First-principles data

Q: What does DFT-r2SCAN give for SrPd2Au4 (space group I4/mmm)?
A: The width of the hyperbolic range of photon energy is 0.00 eV, the chroma C* is 6, the lightness L* is 78, the redness a* is 4, the yellowness b* is 4 and the least plasma energy over polarisations is 3.06 eV.

Task: estimate the DFT-r2SCAN result for Ni2V8O15 (space group C2/c).
Answer: width of the hyperbolic range of photon energy 0.00 eV, chroma C* 4, lightness L* 49, redness a* 2, yellowness b* -3 and least plasma energy over polarisations 0.51 eV

Q: What does DFT-r2SCAN give for Ge₃N₅Nb (space group P-3m1, No. 164)?
A: The width of the hyperbolic range of photon energy is 0.00 eV, the chroma C* is 5, the lightness L* is 58, the redness a* is 1, the yellowness b* is 5 and the share of sunlight that a flat surface absorbs is 77 %.

Task: estimate the DFT-r2SCAN result for LiCu (space group Pm-3m).
Answer: width of the hyperbolic range of photon energy 0.00 eV, chroma C* 10, lightness L* 92, redness a* 1, yellowness b* 10 and least plasma energy over polarisations 7.94 eV

Task: estimate the r²SCAN+rVV10 result for PrNdTe2 (space group P4/mmm).
Answer: width of the hyperbolic range of photon energy 0.00 eV, chroma C* 26, lightness L* 49, redness a* 25, yellowness b* 9 and least plasma energy over polarisations 5.78 eV

Q: What does DFT-r2SCAN give for LaOSb₂ (space group Pmn2₁, No. 31)?
A: The width of the hyperbolic range of photon energy is 0.73 eV, the chroma C* is 2, the lightness L* is 85, the redness a* is 1, the yellowness b* is -2 and the least plasma energy over polarisations is 0.62 eV.

Task: estimate the DFT-r2SCAN result for MgNY₃ (space group Pm-3m, No. 221).
Answer: width of the hyperbolic range of photon energy 0.00 eV, chroma C* 2, lightness L* 73, redness a* -2, yellowness b* 0.0 and least plasma energy over polarisations 1.79 eV

Task: estimate the DFT-r2SCAN result for Rb3AgAu3 (space group Cmcm).
Answer: width of the hyperbolic range of photon energy 0.21 eV, chroma C* 5, lightness L* 66, redness a* 5, yellowness b* 1 and least plasma energy over polarisations 2.03 eV

Q: What does r²SCAN+rVV10 give for GeIn₄Te₅ (space group I4/m, No. 87)?
A: The width of the hyperbolic range of photon energy is 0.00 eV, the chroma C* is 8, the lightness L* is 78, the redness a* is -6, the yellowness b* is -5 and the least plasma energy over polarisations is 4.43 eV.

Task: estimate the DFT-r2SCAN result for BIr₃Sc (space group Pm-3m, No. 221).
Answer: width of the hyperbolic range of photon energy 0.00 eV, chroma C* 9, lightness L* 74, redness a* -2, yellowness b* -8 and least plasma energy over polarisations 4.05 eV

Q: What does DFT-r2SCAN give for Cd₃Li (space group Pm-3m, No. 221)?
A: The width of the hyperbolic range of photon energy is 0.00 eV, the chroma C* is 3, the lightness L* is 93, the redness a* is 3, the yellowness b* is -2 and the least plasma energy over polarisations is 8.47 eV.

Task: estimate the DFT-r2SCAN result for BRe (space group P-6m2, No. 187).
Answer: width of the hyperbolic range of photon energy 0.00 eV, chroma C* 14, lightness L* 80, redness a* 0.00, yellowness b* 14 and least plasma energy over polarisations 5.44 eV

Task: estimate the DFT-r2SCAN result for rutile-type IrO₂.
Answer: width of the hyperbolic range of photon energy 0.00 eV, chroma C* 15, lightness L* 45, redness a* 15, yellowness b* -3 and least plasma energy over polarisations 3.18 eV

Q: What does DFT-r2SCAN give for In5GaSn (space group Pbcm)?
A: The width of the hyperbolic range of photon energy is 0.00 eV, the chroma C* is 0.0, the lightness L* is 95, the redness a* is 0.00, the yellowness b* is 0.0 and the least plasma energy over polarisations is 5.02 eV.

Q: What does DFT-r2SCAN give for Sr2NiPdH6 (space group Fm-3m)?
A: The width of the hyperbolic range of photon energy is 0.00 eV, the chroma C* is 8, the lightness L* is 54, the redness a* is 7, the yellowness b* is 5 and the least plasma energy over polarisations is 4.40 eV.

Task: estimate the DFT-r2SCAN result for VRuRh5Ir (space group Immm).
Answer: width of the hyperbolic range of photon energy 0.00 eV, chroma C* 0.0, lightness L* 90, redness a* 0.00, yellowness b* 0.0 and least plasma energy over polarisations 7.03 eV

Task: estimate the r²SCAN+rVV10 result for HgTe₂ (space group P-4m2, No. 115).
Answer: width of the hyperbolic range of photon energy 0.00 eV, chroma C* 3, lightness L* 83, redness a* -2, yellowness b* 3 and least plasma energy over polarisations 3.46 eV

Q: What does DFT-r2SCAN give for CoMn₇ (space group Im-3m, No. 229)?
A: The width of the hyperbolic range of photon energy is 0.00 eV, the chroma C* is 4, the lightness L* is 71, the redness a* is 3, the yellowness b* is 2 and the least plasma energy over polarisations is 4.26 eV.

Task: estimate the r²SCAN+rVV10 result for S₂TaTl₃ (space group P-6m2, No. 187).
Answer: width of the hyperbolic range of photon energy 0.00 eV, chroma C* 16, lightness L* 80, redness a* 3, yellowness b* 15 and least plasma energy over polarisations 2.25 eV

Task: estimate the r²SCAN+rVV10 result for AsSi₄Sr₃ (space group R-3m, No. 166).
Answer: width of the hyperbolic range of photon energy 0.00 eV, chroma C* 2, lightness L* 67, redness a* -2, yellowness b* -1 and least plasma energy over polarisations 1.13 eV

Task: estimate the DFT-r2SCAN result for CaNaSi₄ (space group R-3m, No. 166).
Answer: width of the hyperbolic range of photon energy 0.35 eV, chroma C* 7, lightness L* 63, redness a* 2, yellowness b* -7 and least plasma energy over polarisations 2.23 eV

Task: estimate the DFT-r2SCAN result for GaZn (space group I4₁md, No. 109).
Answer: width of the hyperbolic range of photon energy 0.00 eV, chroma C* 3, lightness L* 92, redness a* 0.00, yellowness b* -3 and least plasma energy over polarisations 7.96 eV

Task: estimate the DFT-r2SCAN result for Ni₂SnTi₂ (space group P4₂/mnm, No. 136).
Answer: width of the hyperbolic range of photon energy 0.00 eV, chroma C* 3, lightness L* 80, redness a* 2, yellowness b* 2 and least plasma energy over polarisations 1.84 eV

Task: estimate the r²SCAN+rVV10 result for La₃SrTe₄ (space group Pm-3m, No. 221).
Answer: width of the hyperbolic range of photon energy 0.00 eV, chroma C* 23, lightness L* 40, redness a* 21, yellowness b* -10 and least plasma energy over polarisations 4.31 eV